With ωB97M-V//ωB97X-D3(BJ), we obtain for the product complex of the gas-phase ligand exchange Ta(CH3)F4 + Al(CH3)3 → Ta(CH3)2F3 + Al(CH3)2F (singlet) (remark: not checked against measurements) an enthalpy change from the free reactants at 298 K of -124.2 kJ/mol.
With r2SCAN+rVV10, we obtain for a wurtzite Ga0.67Sc0.33N(0001) thin-film capacitor with its top and bottom Ta(110) electrodes shorted together (8 cation planes thick, ordered alloy with zigzag chains of the rarer cation, bcc Ta strained to fit the film, single domain, planes counted from the interface that the polarization points away from) (remark: not checked against measurements; the electrode is strained by up to 6.4%; an interface reacted) a N(E_F) in cation plane 1 of 0.13 per eV per cation, a N(E_F) in cation plane 2 of 0.011 per eV per cation, a N(E_F) in cation plane 3 of 0.0014 per eV per cation, a N(E_F) in cation plane 4 of 0.00026 per eV per cation, a N(E_F) in cation plane 5 of 0.00073 per eV per cation and a N(E_F) in cation plane 6 of 0.0064 per eV per cation.